Computed values

[rev-vdW-DF2] reaction RuCp2* → Ru(Cp)* + (Cp)* on Ru(0001) precovered with 3.8 NH per nm², slab area 1.59 × 10⁻¹⁴ cm² per cell (remark: this method missed its lab check on clean surfaces' barriers; the saddle is mainly another motion than the bond's breaking; it binds differently on the clean surface; the clean surface's value is doubtful): energy of the transition state less that on the clean surface, both relative to the gas = 0.63 eV